Simulation summary

Within HSE06 with spin–orbit coupling, the junction between Cd0.5Zn0.5Se and Hg0.25Zn0.5Cd0.25Se on a (001) InP substrate is found to have a CBM of Hg0.25Zn0.5Cd0.25Se relative to Cd0.5Zn0.5Se of -0.355 eV, a VBM of Cd0.5Zn0.5Se relative to Hg0.25Zn0.5Cd0.25Se of -0.145 eV, a calculated Eg(Zn0.5Cd0.5Se) of 1.75 eV and a calculated Eg(Hg0.25Zn0.5Cd0.25Se) of 1.25 eV.
Within HSE06 with spin–orbit coupling, the junction between InP and In0.4375Ga0.5625P0.5Sb0.5 on a (001) InP substrate is found to have a CBM of In0.4375Ga0.5625P0.5Sb0.5 relative to InP of 0.247 eV, a VBM of InP relative to In0.4375Ga0.5625P0.5Sb0.5 of -0.754 eV, a calculated Eg(InP) of 1.38 eV and a calculated Eg(In0.4375Ga0.5625P0.5Sb0.5) of 0.878 eV.
Within HSE06 with spin–orbit coupling, the junction between Ga0.5Al0.5Sb and In0.125Al0.875As0.125Sb0.875 on a (001) InAs0.9375Sb0.0625 substrate is found to have a CBM of In0.125Al0.875As0.125Sb0.875 relative to Ga0.5Al0.5Sb of 0.0661 eV, a VBM of Ga0.5Al0.5Sb relative to In0.125Al0.875As0.125Sb0.875 of 0.204 eV, a calculated Eg(Al0.5Ga0.5Sb) of 1.19 eV and a calculated Eg(In0.125Al0.875As0.125Sb0.875) of 1.46 eV.
Within HSE06 with spin–orbit coupling, the junction between Ga0.375In0.625P and In0.875Ga0.125As0.125P0.875 on a (001) AlP0.4375Sb0.5625 substrate is found to have a CBM of In0.875Ga0.125As0.125P0.875 relative to Ga0.375In0.625P of -0.160 eV, a VBM of Ga0.375In0.625P relative to In0.875Ga0.125As0.125P0.875 of 0.0432 eV, a calculated Eg(In0.625Ga0.375P) of 1.40 eV and a calculated Eg(In0.875Ga0.125As0.125P0.875) of 1.28 eV.
Within HSE06 with spin–orbit coupling, the junction between Cd0.625Zn0.375Se and Hg0.375Cd0.4375Mg0.1875S0.375Se0.625 on a (001) InP substrate is found to have a CBM of Hg0.375Cd0.4375Mg0.1875S0.375Se0.625 relative to Cd0.625Zn0.375Se of -0.438 eV, a VBM of Cd0.625Zn0.375Se relative to Hg0.375Cd0.4375Mg0.1875S0.375Se0.625 of 0.0505 eV, a calculated Eg(Zn0.375Cd0.625Se) of 1.62 eV and a calculated Eg(Hg0.375Cd0.4375Mg0.1875S0.375Se0.625) of 1.23 eV.
Within a dielectric-dependent hybrid with spin–orbit coupling, β-Al1.25Ga0.75O3/β-AlGaO3 on β-AlGaO3(−201) is found to have a CBM of β-AlGaO3 relative to β-Al1.25Ga0.75O3 of -0.213 eV, a calculated Eg(β-Al1.25Ga0.75O3) of 6.65 eV and a calculated Eg(β-AlGaO3) of 6.33 eV.
Within HSE06 with spin–orbit coupling, the junction between Ga0.9375In0.0625N and Ga0.6875Al0.3125N on a (0001) GaN substrate is found to have a CBM of Ga0.6875Al0.3125N relative to Ga0.9375In0.0625N of 0.521 eV, a calculated Eg(In0.0625Ga0.9375N) of 2.96 eV and a calculated Eg(Al0.3125Ga0.6875N) of 3.80 eV.
In0.25Ga0.75P/GaP on GaP(001) was studied in HSE06 with spin–orbit coupling, where its CBM of GaP relative to In0.25Ga0.75P equals 0.0655 eV, its VBM of In0.25Ga0.75P relative to GaP equals 0.130 eV, its calculated Eg(In0.25Ga0.75P) equals 2.02 eV and its calculated Eg(GaP) equals 2.22 eV.